Within PBEsol on HSE06 geometries, a Ru-on-Al substitution in wurtzite aluminum nitride (charge -2, spin 3/2, about C3v symmetry, nucleus: Al with 4 N at 1.81 to 1.92 Å, 3.1 Å from the atom with the most spin, mean of 6 alike) (remark: the isotropic part lacks core polarization) is found to have an isotropic ²⁷Al HFCC of 0.11 MHz and an axial part b of the aluminum-27 hyperfine interaction (A∥ = A$_{iso}$ + 2b) of 0.59 MHz.
Within PBEsol on HSE06 geometries, the C-F pair (C$_{\mathrm{Al}}$–F$_{\mathrm{O}}$) in alpha-aluminum oxide (charge +3, spin 1/2, about C1 symmetry, nucleus: Al with 5 O at 1.80 to 1.92 Å, 1.9 Å from the atom with the most spin) (remark: the isotropic part lacks core polarization) is found to have an isotropic ²⁷Al HFCC of -14.2 MHz and an axial part b of the aluminum-27 hyperfine interaction (A∥ = A$_{iso}$ + 2b) of 0.84 MHz.